With RPBE on rescaled r2SCAN geometries, we obtain for the In_Ag–Mn_Ag defect pair in Ag (metallic silver) (Fm3̄m, No. 225) (cell with 108 lattice sites, actual separation 4.11 Å, nominal site separation 4.11 Å, 4 mutual host neighbours) (remark: the same calculation in r2SCAN missed its lab check on indium's pairs in Cu and Ag) a binding energy (positive if they attract) of 0.006 eV. With r2SCAN meta-GGA, we obtain for an O vacancy with 2 Al in place of 2 Hf beside it near the interface of amorphous HfO2 on amorphous InGaZnO4 (0.0 Å into the amorphous HfO2 from interface 1) (remark: one site in one model; the glass itself may hold the carrier; the defect moves or rebonds away from this site; includes a wider rearrangement of the stack; involves a charge at which the stack's own anions bond to each other; an unsure charge correction; the same calculation in HSE06 missed its lab check) a transition level above valence band of amorphous InGaZnO4 (+2/0) of 0.19 eV. With TASK on r2SCAN+rVV10 geometries, we obtain for a tetragonal PbZr₀.₅Ti₀.₅O₃(001) thin film (space group P4mm) with gold (001) top and bottom electrodes shorted together (16 cation planes thick, ending in (Zr,Ti)O2 below and PbO above, ordered alloy, fcc Au strained to fit the film, abrupt single-domain model) (remark: not checked against measurements; sensitive to the k-mesh; such voltages were far off in lab checks, mostly with the wrong sign) a built-in voltage (top electron barrier minus bottom, at zero displacement field) of 0.36 V. Calculations on the reaction C6H6* → cyclo[CCHCHCHCHCH]* + H* on Si-terminated Mo3Si(110) precovered with 17.7 Si per nm² (A = 1.35 nm²) with rev-vdW-DF2 (remark: the search may have missed a lower arrangement of the layer) yield a C-H distance in the transition state (breaking bond) of 1.34 Å, a magnitude of the transition state's imaginary frequency (rigid slab) of 788 cm-1, a net Bader charge on the adsorbate in the transition state of -0.49 e and a zero-point correction to the forward barrier of -0.18 eV. Calculations on a Co atom (bonded to 5 C and Co) of intact adsorbed dicobalt hexacarbonyl tert-butylacetylene on bare Ge(100) in the p(2×2) buckled-dimer reconstruction (at a coverage of 0.78/nm²) with HSE06 ΔSCF on r2SCAN+rVV10 geometries (remark: not checked against measurements; partly dissociated, with a bond stretched by over 18%; less sure for a transition metal in a compound) yield a core-level Co 2p3/2 binding-energy shift (relative to Co bonded to 5 C and Co in gaseous CCTBA) of -1.17 eV. With r2SCAN meta-GGA, we obtain for the complex formed by an indium vacancy defect and a substitutional nitrogen impurity at the oxygen site (Vac(In)–N(O)) in InGaZnO₄ (indium gallium zinc oxide) (P2/m, No. 10) (Ga and Zn ordered in rows, charge +1, C1 symmetry, local vibrational mode: the highest of 3 found about its light atoms) (remark: its lab check passed, but had no case like this; the defect has a further local mode, which wasn't calculated) a harmonic wavenumber of 1008 cm-1 and a harmonic wavenumber (¹⁵N in place of ¹⁴N at the defect's N) of 988 cm-1. Calculations on interstitial O near the interface of SiO2 on Si(111) (6.2 Å into the amorphous SiO2 from interface 1, bonded to 2 Si at charge 0, bonded to 2 Si at charge -2) with HSE06 hybrid DFT (remark: one site in one model; includes a wider rearrangement of the stack; the defect moves or rebonds away from this site; not converged with the cell's size; its depth differs with its charge; this method missed its lab check) yield a transition level above valence band of Si (0/-2) of 0.33 eV, a transition level below conduction band of Si (0/-2) of 0.80 eV, a transition level above valence band of amorphous SiO2 (0/-2) of 3.90 eV and a transition level below conduction band of amorphous SiO2 (0/-2) of 3.57 eV. Calculations on one impact of a neutral 15 eV Ar atom on Si₀.₅Ge₀.₅(100)-2×1 passivated with one chlorine atom per dimer atom (normal incidence, aimed 0.1 Å from the highest atom (Cl), path passing 0.10 Å from Cl 2.0 Å above the top and 0.75 Å from Ge at the top, slab at 0 K, depth below the host's highest atom (negative above)) with r2SCAN molecular dynamics (remark: one trajectory, not a mean) yield a gain in potential energy (at 81 fs) of 5.52 eV, a gain in potential energy (at 123 fs) of 9.64 eV and a gain in potential energy (at 501 fs) of 6.12 eV. With HISS, we obtain for hydrogen at an interstitial site (Hᵢ) in zinc-blende gallium monophosphide (net magnetization 0 μB (q = +1), 1 μB (q = 0), metastable geometry for q = +1) (remark: one charge is never the lowest (negative U); such values missed their lab check) an emission width at 0 K (electron capture at charge +1) of 0.19 eV and an emission width at 0 K (hole capture at charge 0) of 0.19 eV. Calculations on a free-standing (101) slab, 1.88 nm thick, of HfAl₃ (I4/mmm, No. 139) (D022, 21 layers thick, both faces Al-terminated, termination plane 0.90 Å over the next Al layer, T = 300 K, conduction along [11̄1̄]) with PBEsol on rescaled r2SCAN geometries (remark: not checked against measurements; partly reconstructed from the ideal cut) yield a ballistic conductance per width (Fermi level shifted by -0.2 eV) of 10.7 G₀/nm, a ballistic conductance per width (Fermi level shifted by -0.1 eV) of 10.1 G₀/nm, a ballistic conductance per width (Fermi level shifted by +0.1 eV) of 8.24 G₀/nm and a ballistic conductance per width (Fermi level shifted by +0.2 eV) of 7.55 G₀/nm. With RPBE on rescaled rev-vdW-DF2 geometries, we obtain for diffusion of O toward the bulk at the Si/Ti-terminated TiSi(210) surface (axes b < c < a, the most weakly bound atom of an adsorbed layer of 5.1 O atoms/nm² (5 per cell), with the others left on the surface, from its most stable site up to 2.15 Å deep to that 2.15 to 4.3 Å deep) (remark: not checked against measurements; not the effective barrier, as the route passes a lower minimum that would trap the atom) an energy of the saddle point relative to the starting site (without zero-point energy) of 1.29 eV. Calculations on interstitial H near the interface of Al2O3 on Si(001) (0.8 Å into the amorphous Al2O3 from interface 2, the lower (001) face of Si against Al2O3, bonded to 1 O at charge +1, bonded to 1 Si at charge -1) with TASK (remark: one site in one model; one charge is only metastable; its depth differs with its charge; the same calculation in HSE06 missed its lab check) yield a transition level above valence band of Si (+1/-1) of -0.35 eV. Calculations on Ta-site Sb impurity at the mixed dislocation (b = 1/2⟨111⟩, character angle 71°) in Ta (elemental tantalum) (Im3̄m, No. 229) (dislocation with b = 1/2⟨111⟩ lying along ⟨111⟩ in the (110) slip plane, defect–image distance 8.5 Å along the line) with r2SCAN on PBEsol geometries (remark: this method missed its lab check) yield a binding energy to the dislocation (positive if they attract) of 0.28 eV. With harmonic transition-state theory on r2SCAN+rVV10//rev-vdW-DF2, we obtain for the reaction Ir(Cp)* + O* → Ir* + cyclo[CH(O)CHCHCHCH]* on Ir(100) (remark: the same calculation in rev-vdW-DF2 missed its lab check on barriers; the saddle is only one stage's, and another may be higher; DFT didn't follow the whole path; the saddle is mainly another motion than the bond's breaking) a log10 of the forward rate constant in s⁻¹ (200 °C, per site at unit coverages) of -9.4, a log10 of the forward rate constant in s⁻¹ (300 °C, per site at unit coverages) of -5.8, a log10 of the forward rate constant in s⁻¹ (400 °C, per site at unit coverages) of -3.2 and a log10 of the backward rate constant in s⁻¹ (300 °C, per site at unit coverages) of 1.5. Calculations on Al5 cluster adsorbed on clean RuAl(110) (unreacted with the surface) with r2SCAN+rVV10 (remark: this method missed its lab check; a larger cell may hold a lower, longer shape; the slab's magnetism may be an artefact) yield an energy of the heaped or upright form less the flat-lying form of 1.28 eV. Calculations on a C atom (in C3H9Si; bonded to 3 H and Si; one of 3 alike) of the adsorbed product of the step SiHMe3 → SiMe3* + H* on bare Co(0001) surface (at a coverage of 1.19/nm²) with r2SCAN on r2SCAN+rVV10 geometries (remark: the product may have lower forms) yield a Bader charge of C (ground state) of -0.71 e, a Bader charge of C (with the core hole, counting its charge) of -1.38 e and an adsorbate's gain of Bader electrons with the core hole (which overstates the charge transfer) of 0.50. With B2GP-PLYP-D3(BJ)//ωB97X-D3(BJ), we obtain for the gas-phase dissociative ionization e⁻ + Hf(NMe2)(OEt) → Hf(OEt) + NMe2⁺ (rearranged) + 2 e⁻ (remark: not checked against measurements) a thermochemical threshold energy at 0 K of 9.73 eV. Calculations on anatase TiO2 with 1 S for O in 16 formula units (stress-free, space group P1, the ideal anatase cell's axes a ≤ b, single domain at 0 K and fixed strain) with r2SCAN+rVV10 with PBEsol's Born charges and ε∞ (remark: this method missed its lab check; functionals give different space groups; the cell is polar, so this may be a frozen ferroelectric's response) yield a mean static permittivity of 51.0, a static permittivity along a of 48.4, a static permittivity along b of 74.2 and a static permittivity along c of 30.4. With BEEF-vdW on rev-vdW-DF2 geometries, we obtain for an ordered monolayer of the carboxylic acid C12H24O2 (R-COOH → RCOO* + ½ H2, R = undecyl) on clean tungsten (110) surface (grafting density 4.04 molecules/nm², 2 per simulation cell) (remark: this kind of calculation missed its lab check; such changes were mostly too negative; a carboxylate has bent over, and binds through its carbon too) a change in work function on coating of -1.44 eV. Calculations on a substitutional vanadium impurity at the titanium site in anatase (titanium(IV) oxide) (spin state with total moment 1 μB for defect charge 0 and 2 μB for defect charge -1) with r2SCAN meta-GGA (remark: from an extrapolated curve; such barriers missed their lab check, and real ones can be far lower) yield a classical capture barrier from the configuration-coordinate curves (electron capture at charge 0) of 0.10 eV and a Marcus capture barrier (electron capture at charge 0) of 0.11 eV. Calculations on an In atom (bonded to 5 O; 3.68 Å from the defect) at an O vacancy (charge +2; the missing O was bonded to 2 In and 2 Zn; nearest metals Zn at 2.3 Å, In at 2.3 Å, In at 2.3 Å, Zn at 2.8 Å and Zn at 3.2 Å) in amorphous 1:1:2 indium-gallium-zinc oxide with r2SCAN meta-GGA (remark: such values missed their lab check, which had only other elements; a learned potential made the glass) yield a quadrupole coupling C_Q of ¹¹⁵In of 176 MHz and a field-gradient asymmetry η of 0.83. With rev-vdW-DF2, we obtain for a bilayer of MoSiGeN4 (N-Ge-N-Mo-N-Si-N from the bottom) on MoSi2N4 in AbBcBbA BaAcAaB stacking (atomic planes listed from the bottom, A/B/C for anions, layers strained to share one in-plane unit cell) (remark: not checked against measurements) an interlayer spacing between the facing atomic planes of 2.858 Å, an electrostatic potential step (vacuum above minus below) of 636.5 mV, an interlayer shear mode of rigid layers of 22.2 cm-1 and an interlayer breathing mode of rigid layers of 32.5 cm-1. With r2SCAN ΔSCF, we obtain for the complex formed by an aluminum vacancy defect and a substitutional magnesium impurity at the aluminum site (Vac(Al)–Mg(Al)) in rhombohedral lanthanum aluminum oxide (R3̄c, No. 167) (charge -2, atom: Mg with 5 O at 1.94 to 1.99 Å, part of the defect) (remark: such values missed their lab check, which had only other elements; the frozen core may make Mg's shifts 10 to 20% too large) a core-level Mg 2p binding-energy shift (relative to Mg on Al's site at charge -1) of 0.58 eV, an initial-state part of the Mg 2p shift (relative to Mg on Al's site at charge -1) of 0.58 eV and a final-state (screening) part of the Mg 2p shift (relative to Mg on Al's site at charge -1) of 0.00 eV. Calculations on an O atom (bonded to Ti of the surface) of adsorbed atomic O on TiN(111), with a full layer of NH in the places of the next N (coverage 1.08 per nm²) with RPBE ΔSCF on r2SCAN+rVV10 geometries (remark: not checked against measurements; an idealized termination; a bond of the surface opens) yield a core-level O 1s binding-energy shift (relative to O bonded to 2 H in gaseous H2O, after adding the adsorbate-free surface's work function) of -8.47 eV.